the gas-phase ligand exchange ReCl5 + Si2H6 → ReHCl4 + SiH3SiH2Cl by ωB97M-V//ωB97X-D3(BJ) (remark: not checked against measurements; strong spin-orbit coupling is left out) => Δ‡H at 298 K (triplet PES, referenced to separated reactants) 37.5 kJ/mol
the gas-phase reaction AuMe(C2H4) → AuMe + C2H4 by a collision-limit estimate on ωB97M-V//PBE0-D3(BJ) (remark: not checked against measurements) => log10 of an upper bound on the high-pressure rate constant in s⁻¹ at 200 °C 4.2, log10 of an upper bound on the high-pressure rate constant in s⁻¹ at 300 °C 6.4, log10 of an upper bound on the high-pressure rate constant in s⁻¹ at 400 °C 7.9